KBi5S8 (space group Cm, #8) was studied in DD-r2SCANH with spin-orbit coupling, where its Eg^dir − Eg (DD-r2SCANH) equals 0.14 eV.

Within DD-r2SCANH with spin-orbit coupling, HgZn2Se3 (space group Cc) is found to have an Eg^dir − Eg (DD-r2SCANH) of 0.00 eV.

ordered Ta0.5Nb0.5ON (space group C2/m, #12) was studied in DD-r2SCANH with spin-orbit coupling, where its Eg^dir − Eg (DD-r2SCANH) equals 0.07 eV.

LiSmS2 (space group R-3m, #166) was studied in DD-r2SCANH (remark: 4f levels left out), where its Eg^dir − Eg (DD-r2SCANH) equals 0.97 eV.

Within DD-r2SCANH with spin-orbit coupling, KZn4P3 (space group R-3m, #166) is found to have an Eg^dir − Eg (DD-r2SCANH) of 0.28 eV.

CsLiZnO2 (space group I-4m2) was studied in DD-r2SCANH with spin-orbit coupling, where its Eg^dir − Eg (DD-r2SCANH) equals 0.04 eV.

Within DD-r2SCANH with spin-orbit coupling, Ca3SnTe4 (space group P4/mmm, #123) is found to have an Eg^dir − Eg (DD-r2SCANH) of 0.00 eV.

Within DD-r2SCANH with spin-orbit coupling, LiGe3SbTe5 (space group R3m) is found to have an Eg^dir − Eg (DD-r2SCANH) of 0.09 eV.

Within DD-r2SCANH with spin-orbit coupling, CuPt-ordered Ga0.5Al0.5As (space group R3m, #160) is found to have an Eg^dir − Eg (DD-r2SCANH) of 0.00 eV.

Within DD-r2SCANH with spin-orbit coupling, Zn2SiS4 (space group I-42m, #121) is found to have an Eg^dir − Eg (DD-r2SCANH) of 0.25 eV.

Cu2MgSiTe4 (space group I-42m, #121) was studied in DD-r2SCANH with spin-orbit coupling, where its Eg^dir − Eg (DD-r2SCANH) equals 0.07 eV.

Within DD-r2SCANH with spin-orbit coupling, Mg3Nb6O11 (space group P-3m1) is found to have an Eg^dir − Eg (DD-r2SCANH) of 0.50 eV.

Within DD-r2SCANH with spin-orbit coupling, SrBi2O6 (space group P-31m, #162) is found to have an Eg^dir − Eg (DD-r2SCANH) of 0.11 eV.

Within DD-r2SCANH with spin-orbit coupling, tetragonal TlInTe2 (space group I4/mcm) is found to have an Eg^dir − Eg (DD-r2SCANH) of 0.09 eV.

Y2Ge2O7 (space group P43212, #96) was studied in DD-r2SCANH with spin-orbit coupling, where its Eg^dir − Eg (DD-r2SCANH) equals 0.00 eV.

Within DD-r2SCANH with spin-orbit coupling, sulvanite Cu3NbTe4 (space group P-43m, #215) is found to have an Eg^dir − Eg (DD-r2SCANH) of 0.58 eV.